formula	symmetry	functional	remark	ΔH_mix relative to Sr3CaO4 (Cmmm) and Sr3CaS4 (Cmmm) [meV atom⁻¹]
Sr3CaS2O2	Cmmm	PBEsol	doubtful: the cell and its end members may not have kept one structure	266.6